First-principles data

1. Zr (space group P63/mmc), interstitial C, most stable site, C next to 6 Zr, C taken from CH4 with release of H2: r2SCAN meta-GGA (remark: this method missed its lab check on heats of solution) E_sol (no ZPE) -0.63 eV, ZPE-corrected solution energy -1.20 eV
2. O elimination from adsorbed MoO2 to adsorbed MoO on Si-terminated Mo3Si(110) already carrying 11.8 O/nm², cell cross-section 1.35 nm^2: rev-vdW-DF2 (remark: this method missed its lab check on clean surfaces' barriers; the surface itself rearranges; the layer rearranges into a higher form than its reference, and a lower one may exist; the layer has a lower arrangement that the search missed) barrier height from the adsorbed reactant to the transition state 1.37 eV
3. amorphous Y2O3, reaction Y-O + H2 → Y-H + H-O of one molecule with one Y-O bond, at one 2.32 Å bond picked for a low transition state, with the attacked Y bonded to 6 O, and the leaving O to 3 Y at angles of 96° and 131° to the bond: transition-state theory on r²SCAN+rVV10 (remark: not checked against measurements; a learned potential made the glass; other bonds change too; the search is unsure in glasses with a metal; no tunnelling or back reaction) log10 of the number of reactions per bond per second at 400 °C when equilibrated with the gas at 1 bar 4.3, log10 of the number of reactions per bond per second at 900 °C when equilibrated with the gas at 1 bar 5.2
4. gas-phase dissociative ionization e⁻ + Mg(NHMe)(NEtMe) → Mg(NHMe)⁺ + NEtMe + 2 e⁻: ωB97M-V//ωB97X-D3(BJ) (remark: not checked against measurements) thermochemical threshold at 0 K 9.91 eV
5. gaseous InMe2(CH2Ph), name: (benzyl)dimethylindium: G0W0@ωB97X-D3(BJ)//ωB97X-D3(BJ) (remark: not checked against measurements) binding energy of the occupied level numbered 2 from the HOMO, degenerate sets counted once 9.1 eV, binding energy of the occupied level numbered 3 from the HOMO, degenerate sets counted once 9.4 eV, binding energy of the occupied level numbered 4 from the HOMO, degenerate sets counted once 10.0 eV, binding energy of the occupied level numbered 5 from the HOMO, degenerate sets counted once 11.9 eV, binding energy of the occupied level numbered 6 from the HOMO, degenerate sets counted once 12.2 eV, binding energy of the occupied level numbered 7 from the HOMO, degenerate sets counted once 13.2 eV
6. single Ru adatom at a close-packed step on the V(110) surface: transition-state theory on RPBE with PBEsol's prefactor (remark: the same calculation in r2SCAN+rVV10 missed its lab check on barriers) adatom jump rate per path on the terrace at 25 °C 5.1e+06 s⁻¹, adatom jump rate per path on the terrace at 100 °C 6.6e+07 s⁻¹, adatom jump rate per path on the terrace at 250 °C 1.2e+09 s⁻¹, adatom jump rate per path on the terrace at 400 °C 6.1e+09 s⁻¹
7. hexagonal La2O3 (space group P-3m1), Si dopant on a La site neighboring a Si dopant on a La site, charge-state-specific ground-state geometry: HSE06 hybrid DFT (remark: not checked against measurements) change in defect formation energy at -1.5% volumetric strain under hydrostatic deformation, charge state 0 -75 meV, change in defect formation energy at +1.5% volumetric strain under hydrostatic deformation, charge state 0 34 meV, E_form(ε_biax = -2%) − E_form(ε_biax = 0), (001) plane, q = 0 -744 meV, E_form(ε_biax = +2%) − E_form(ε_biax = 0), (001) plane, q = 0 375 meV, strain-induced shift in formation energy for the lowest-energy defect orientation, uniaxial stress along [100], -1% strain, q = 0 -92 meV, strain-induced shift in formation energy for the lowest-energy defect orientation, uniaxial stress along [100], +1% strain, q = 0 -13 meV
8. Ga2O3 (amorphous), reaction Ga-O + NH3 → Ga-NH2 + H-O of one molecule with one Ga-O bond, prior to adsorption, one representative bond of length 2.01 Å between the Ga to be attacked (bound to 6 O) and the leaving O (bound to 3 Ga, at 112° and 136° to the bond): r²SCAN+rVV10 (remark: a learned potential made the glass) net atomic charge on the attacked Ga (Bader) 2.02 e, QTAIM charge of the leaving O atom -1.30 e